Calculated properties

LDA predicts that ZnSiN2 (P3m1) (at 5 GPa) has a H − H(R3m) of 6.35 meV atom⁻¹.